Task: estimate the PBEsol result for HfV₂ (I4₁/amd) (compare: elements).
Answer: electronic band gap from the PBE functional revised for solids (PBEsol) 0.00 eV
In the lab, HfV2 (C15 Laves (MgCu2 type), Fd-3m) shows a band gap of 0 eV (a metal, no gap).